Computed values

| Formula | Space group | Case | Functional | Remark | Result |
|---|---|---|---|---|---|
| β-Ga2O3 | - | complex of a C dopant on an O site and a N dopant on an O site, charge +1, on the O site with 3 Ga at 1.84 to 1.94 Å, atom: Ga with 3 O at 1.82 to 1.88 Å and 1 C at 1.96 Å, 2.0 Å from the defect | PBEsol ΔSCF on r2SCAN geometries | such values missed their lab check, which had only other elements | Ga 2p binding energy shift with respect to the corresponding site in the pristine bulk -0.11 eV; Ga 2p binding energy minus its site-averaged value in the defect-free lattice -0.04 eV |
| indium gallium oxide (amorphous, 3 In per 1 Ga) | - | Ga atom (neighbours O at 1.84, 1.84, 1.90 and 1.93 Å; nearest metal In at 3.03 Å), sample 3, generated by quenching, no defect introduced | LAK ΔSCF on r2SCAN geometries | not checked against measurements; a learned potential made the glass | Ga 2p binding energy relative to the average for gallium in the defect-free film 0.29 eV |
| gallium zinc oxide (amorphous, 5 Ga per 1 Zn) | - | Ga atom (with a share of the trapped electrons; neighbours O at 1.95, 1.97, 1.99 and 2.17 Å; nearest metal Ga at 2.48 Å; 2.61 Å from the defect) at interstitial H (charge -1; as a hydroxyl; nearest metals Ga at 2.3 Å, Zn at 2.4 Å, Ga at 2.5 Å, Ga at 2.6 Å and Ga at 2.7 Å) | HSE06 ΔSCF on r2SCAN geometries | not checked against measurements; a learned potential made the glass; metals trap two of the electrons, and in HSE06 such forms are almost never as stable as charge +1; includes a lasting rearrangement of the glass; without the cell's charged background, about 0.2 eV higher per unit of positive charge | Ga 2p binding energy relative to the average for gallium in the defect-free film 0.05 eV |
| amorphous InGaZnO4 of low density (4.75 g/cm³) | - | Ga atom (neighbours O at 1.79, 1.82, 1.82 and 1.92 Å; nearest metal Zn at 2.94 Å; 2.55 Å from the defect) at interstitial H (charge +1; as a hydroxyl; nearest metals Ga at 2.6 Å, In at 2.8 Å, Ga at 2.9 Å, Zn at 3.0 Å and Zn at 3.4 Å) | r2SCAN ΔSCF | not checked against measurements; a learned potential made the glass; without the cell's charged background, about 0.2 eV higher per unit of positive charge | Ga 2p binding energy relative to the average for gallium in the defect-free film 0.55 eV |
| a-In–Ga–Zn–O with cation ratio In:Ga:Zn = 1:4:1 | - | Ga atom (neighbours O at 1.83, 1.85 and 1.86 Å; H at 1.70 Å; nearest metal Ga at 2.99 Å; 1.7 Å from the defect) at an O vacancy holding one H (charge +1; as H on metal; the missing O was bonded to 1 In and 2 Ga; nearest metals Ga at 1.7 Å, Ga at 1.9 Å, In at 2.2 Å, Ga at 3.4 Å and In at 3.4 Å) | r2SCAN ΔSCF | not checked against measurements; a learned potential made the glass; without the cell's charged background, about 0.2 eV higher per unit of positive charge | Ga 2p binding energy relative to the average for gallium in the defect-free film 0.66 eV |
| amorphous In-Ga-Zn oxide (In:Ga:Zn = 2:1:1) | - | metal atom (of those within 4 Å) whose 1s level changes most at interstitial H (charge +1) | HSE06 ΔSCF on r2SCAN geometries | not checked against measurements; a learned potential made the glass; without the cell's charged background, about 0.2 eV higher per unit of positive charge | Ga 2p XPS binding-energy shift from the element's average in the defect-free film (mean over 4 Ga-occupied sites) 0.28 eV; min. ΔBE(Ga 2p) (4 Ga sites, vs. mean Ga BE of the defect-free film) 0.08 eV; highest Ga 2p core-level shift among 4 Ga sites, relative to the mean Ga 2p binding energy of the defect-free film 0.56 eV |
| a-Al2O3/a-In3GaZn2O8 stack | - | Ga atom (bonded to 4 O at 1.81 to 1.90 Å; 4.3 Å into the amorphous In3GaZn2O8 from the interface) in a stack | r2SCAN ΔSCF on HSE06 geometries | atoms' shifts narrowly missed their lab check; one small model of the interface | ΔBE(Ga 2p) vs. the amorphous In3GaZn2O8 interior mean 0.19 eV |
| zinc-blende GaP | - | Si dopant on a Ga site, charge +1, atom: Ga with 4 P at 2.35 to 2.40 Å, 3.9 Å from the defect | r2SCAN ΔSCF | such values missed their lab check, which had only other elements | ΔEB(Ga 2p) relative to the perfect crystal 0.34 eV; initial-state Ga 2p binding-energy shift with respect to the pristine crystal 0.34 eV; final-state contribution to the Ga 2p core-level shift relative to the perfect crystal 0.00 eV |
| amorphous Al2O3 on amorphous InGaZnO4 | - | Ga atom (bonded to 4 O at 1.77 to 1.93 Å; 5.9 Å from the defect's centre; 2.2 Å into the amorphous InGaZnO4 from the interface) at C on O's site with added H (charge +3; 0.3 Å into the amorphous InGaZnO4 from the interface) in a stack | PBEsol ΔSCF on HSE06 geometries | atoms' shifts narrowly missed their lab check; one small model of the interface; includes a wider rearrangement of the stack; atoms move off their sites; a lower structure may be missing | ΔEB(Ga 2p) relative to the same atom in the defect-free system 0.34 eV; ΔEB^initial(Ga 2p) vs. the same atom without the defect 0.50 eV; contribution of final-state screening to the gallium 2p XPS shift compared with the same atom without the defect -0.16 eV |
| a-In–Ga–Zn–O with cation ratio In:Ga:Zn = 1:1:2 | - | Ga atom (neighbours O at 1.81, 1.84 and 1.85 Å; H at 1.66 Å; nearest metal Zn at 2.98 Å; 1.66 Å from the defect) at an O vacancy holding one H (charge +1; as H on metal; the missing O was bonded to 1 Ga and 2 Zn; nearest metals Ga at 1.8 Å, Zn at 2.0 Å, Zn at 2.5 Å, Zn at 3.5 Å and Zn at 3.7 Å) | HSE06 ΔSCF on r2SCAN geometries | not checked against measurements; a learned potential made the glass; without the cell's charged background, about 0.2 eV higher per unit of positive charge | Ga 2p binding energy relative to the average for gallium in the defect-free film 0.49 eV |
| gallium zinc oxide (amorphous, 1 Ga per 2 Zn) | - | Ga atom (neighbours O at 1.80, 1.82 and 1.87 Å; H at 1.69 Å; nearest metal Zn at 3.08 Å; 1.69 Å from the defect) at an O vacancy holding two H (charge +2; as one H on metal and a hydroxyl; the missing O was bonded to 2 Ga and 1 Zn; nearest metals Ga at 1.8 Å, Ga at 1.9 Å, Zn at 2.3 Å, Zn at 2.7 Å and Zn at 3.6 Å) | HSE06 ΔSCF on r2SCAN geometries | not checked against measurements; a learned potential made the glass; without the cell's charged background, about 0.2 eV higher per unit of positive charge | Ga 2p binding energy relative to the average for gallium in the defect-free film 1.04 eV |
| amorphous In-Ga-Zn oxide (In:Ga:Zn = 1:2:1) | - | Ga atom (with a share of the trapped electrons; neighbours O at 1.88, 1.88 and 1.89 Å; nearest metal In at 2.67 Å; 1.57 Å from the defect) at an O vacancy (charge 0; the missing O was bonded to 1 In, 2 Ga and 1 Zn; nearest metals Ga at 1.6 Å, In at 1.6 Å, Zn at 1.9 Å, Ga at 3.2 Å and Ga at 3.2 Å) | HSE06 ΔSCF on r2SCAN geometries | not checked against measurements; a learned potential made the glass; includes a lasting rearrangement of the glass | Ga 2p binding energy relative to the average for gallium in the defect-free film -0.43 eV |
| zinc-blende GaAs | F-43m | C on As's site next to a vacancy of As, charge 0, atom: Ga with 1 C at 1.98 Å and 2 As at 2.46 Å, 2.0 Å from the defect | PBEsol ΔSCF on r2SCAN geometries | such values missed their lab check, which had only other elements; one k-point can split like atoms by about 0.3 eV | ΔEB(Ga 2p) relative to the perfect crystal 0.37 eV |
| wurtzite GaN | P6_3mc | complex of an As dopant on a N site and a B dopant on a Ga site, charge 0, atom: Ga with 3 N at 1.93 to 1.94 Å and 1 As at 2.28 Å, 2.3 Å from the defect | r2SCAN ΔSCF | such values missed their lab check, which had only other elements | ΔEB(Ga 2p) relative to the perfect crystal -0.20 eV; initial-state Ga 2p binding-energy shift with respect to the pristine crystal 0.04 eV; final-state contribution to the Ga 2p core-level shift relative to the perfect crystal -0.24 eV |
| pseudomorphic Al0.25Ga0.75N on GaN(0001) | - | Ga atom (bonded to 4 N at 1.95 to 1.96 Å; 1.6 Å into the Al0.25Ga0.75N from the interface at the Ga face (0001) of GaN) in a stack | r2SCAN ΔSCF on HSE06 geometries | atoms' shifts narrowly missed their lab check; one small model of the interface; the alloy is an ordered stand-in; includes this model's interface dipole | ΔEB(Ga 2p) referenced to the average line position inside the GaN 0.12 eV |
| a-In–Ga–Zn–O with cation ratio In:Ga:Zn = 3:1:2 | - | Ga atom (neighbours O at 1.84, 1.85 and 1.89 Å; H at 1.55 Å; nearest metal Ga at 3.00 Å; 1.55 Å from the defect) at an O vacancy holding one H (charge -1; as H on metal; the missing O was bonded to 2 In and 1 Ga; nearest metals Ga at 1.8 Å, In at 2.2 Å, In at 2.4 Å, Ga at 3.4 Å and Zn at 3.5 Å) | HSE06 ΔSCF on r2SCAN geometries | not checked against measurements; a learned potential made the glass; it may ionize in a larger cell; metals trap two of the electrons, and in HSE06 such forms are almost never as stable as charge +1; without the cell's charged background, about 0.2 eV higher per unit of positive charge | Ga 2p binding energy relative to the average for gallium in the defect-free film -0.15 eV |